ScZr2Zn5 [I4/mmm], (100) surface, 11.1 Å film
functional: HISS
mean density of states in a window of roughly ±0.2 eV centred on EF: 0.522 states/eV per atom

MnAu2Ag6 [C2/m, #12], (001) surface plane, 12.1 Å thick layer
functional: PBEsol
work function φ: 4.5 eV

TiRh3 [Pm-3m], Re substituting for Ti, 1 in 8
functional: optB88-vdW
remark: doubtful: it includes the strain energy of another functional's geometry
substitutional energy: 1.7 eV

In2Ga2As3Sb [Cm, #8], (010) surface plane, 6.3 Å thick layer
functional: HSEsol
E_vac − E_VBM: 5.3 eV

Y5CS5 [C2/m, #12], (100) surface plane, 5.7 Å thick layer
functional: r²SCAN
work function φ: 3.2 eV

Cd8S6TeSe [Pm]
functional: SCAN
me*: 0.12 m_e

MgLaNi2As2 [P-3m1, #164], (11-20) surface plane, 8.2 Å thick layer
functional: r²SCAN
mean density of states in a window of roughly ±0.2 eV centred on EF: 0.619 states/eV per atom

Sr9In3O2 [P-3m1, #164], neutral point defect V_In (site 1 of 2), periodic cell with 28 atoms
functional: rev-vdW-DF2
mean density of states in a window of roughly ±0.4 eV centred on EF: 0.731 states/eV per atom

NaLiTe [P-62m, #189], point defect I_Te (next to 6 Li and 3 Na), 1/9 substitution
functional: BLYP
calculated largest energy gap near the Fermi level: 2.100 eV
calculated HOMO-LUMO energy gap ΔEHL: 0.000 eV

Ta5AlSi2 [I4/mcm, #140], neutral point defect V_Ta (11-fold site), 32-atom simulation cell, with respect to the elemental phases
functional: MS-PBEl
remark: doubtful: it includes the strain energy of another functional's geometry
formation energy E_f: 3.9 eV

Ba2HfOS3 [Immm, #71], (010) surface plane, 12.4 Å thick layer
functional: TM
E_vac − E_VBM: 4.2 eV

SiBiTe3 [P-31m, #162]
functional: r2SCAN+D3(BJ)
E_form: -0.2 eV per atom